At the r2SCAN level, LaMgMnGe2 (I-4m2) shows a zz component of the Ge electric-field-gradient tensor in its principal axis system of 10.4 ×10²¹ V/m², a η of the EFG at Ge of 0.07, a modulus of the germanium nuclear quadrupole coupling e²Qq/h of 49.3 MHz and a highest-frequency Ge NQR line of 8.22 MHz. According to HSE06, KFe₂Cl₆ (P1̄) has a calculated direct gap Eg^dir of 1.78 eV. At the r2SCAN level, Ti₂TaCo₃ (P4/mmm) shows a Ti 3d PDOS at EF (states/eV/Ti atom) of 0.75, a Ta 5d PDOS at EF (states/eV/Ta atom) of 0.96 and a Co 3d PDOS at EF (states/eV/Co atom) of 0.24. At the r2SCAN+rVV10 level, Cs₃Rb₂BaBr₆ (C2/m) shows a cell volume per atom of 42.8 Å3/atom. According to r2SCAN+rVV10, C₈H₈N₄O₂ (P1̄) has a valence-band separation Ev1 − Ev2 of 0.30 eV. At the r2SCAN level, PuFe₂Si₂ (C2/m) shows a calculated fundamental gap including spin–orbit effects of 0.00 eV. At the r2SCAN+rVV10 level, CsRbHfSe₃ (C2/c) shows a conduction-band effective mass at 16° from [101̄] of 1.0 m0, a conduction-band effective mass at 11° from [101] of 2.4 m0 and a conduction-band effective mass along b of 3.1 m0. At the r2SCAN+rVV10 level, RbCu₂TaSe₄ (Ama2) shows a ΔE_hull of 0.0 meV atom⁻¹, a cohesive energy of 4.39 eV/atom, a ρ of 5.67 g/cm³ and a formation energy with SOC of -0.854 eV/atom. According to r2SCAN+rVV10, TeSe (P2₁2₁2₁) has a ΔEf of 0.07 eV/atom. According to r2SCAN, Pd8Bi2Se (C2/m) has a Pd 4d PDOS at EF (states/eV/Pd atom) of 0.31, a Bi 6s PDOS at EF (states/eV/Bi atom) of 0.068, a Bi 6p PDOS at EF (states/eV/Bi atom) of 0.38 and a Se 4p PDOS at EF (states/eV/Se atom) of 0.40. According to r2SCAN, Ti₂Co₂Zn (P4/mbm) has a mean imaginary part of the interband dielectric function from 800 to 2500 nm of 38. At the r2SCAN+rVV10 level, KGdGeSe₄ (P2₁) shows a mean Gd spin magnetic moment including the spin polarization it induces of 7 μ_B. At the r2SCAN level, CaAu₄In₂Al (R3̄m) shows a mean atoms-in-molecules (AIM) basin volume for Ca of 14.3 Å³, a mean atoms-in-molecules (AIM) basin volume for Au of 26.2 Å³, a mean atoms-in-molecules (AIM) basin volume for In of 19.8 Å³ and a mean atoms-in-molecules (AIM) basin volume for Al of 7.6 Å³. According to r2SCAN, YTiO₃Br (C2/m) has a conduction-band effective mass along b of 2.5 m0 and a me* at 3° from a of 30 m0. At the r2SCAN level, PbGaNbO₅ (C2/c) shows an electron effective mass in a direction tilted 4 degrees from the c axis of 0.70 m0, a conduction-band effective mass along b of 3.0 m0 and a mn* at 4° to the bc-plane normal of 4.3 m0. According to HSE06, YCuSn (P4/nmm) has a calculated VBM–CBM gap of 0.00 eV. At the r2SCAN level, Y₄Ir₇Ge₆ (Im3̄m) shows an average partial charge on yttrium by Bader partitioning of 1.80 e, an average partial charge on iridium by Bader partitioning of -1.00 e and an average partial charge on germanium by Bader partitioning of -0.03 e. At the r2SCAN level, Ca₄Cd₃In (I4/mmm) shows a maximum ρλ over the transport axes of 13.8 ×10⁻¹⁶ Ω m². According to r2SCAN+U, K2Mn3V2O8(CO3) (P63/m) has a calculated VBM–CBM gap of 2.36 eV. According to r2SCAN, C18H18O (P21) has a r2SCAN gap without SOC of 2.71 eV. According to r2SCAN, LaSc2Au3 (P4/mmm) (remark: metallic, and in good metals electrons carry most of the heat) has a B/G ratio of 3.16, a longitudinal elastic wave velocity (vl) of 3.63 km/s, a transverse elastic wave velocity vt of 1.71 km/s, a Debye-averaged speed of sound of 1.93 km/s, a TD of 206 K and a κ_min of 0.51 W m⁻¹ K⁻¹. According to r2SCAN+rVV10, FrUZrTe₅ (Pmma) has a ΔEf of -1.07 eV/atom. At the r2SCAN level, Cu₇Si₂ (P3̄m1) shows an intensity reflection coefficient at 450 nm of 51 %, an intensity reflection coefficient at 550 nm of 41 %, an intensity reflection coefficient at 633 nm of 44 % and an intensity reflection coefficient at 650 nm of 51 %. At the r2SCAN+U level, MnO(SeO₄) (C2/c) shows a mh* (4° from c) of 0.79 m0, a mh* (∥ b) of 7.9 m0 and a hole effective mass at 4° from the normal to the bc plane of 12 m0.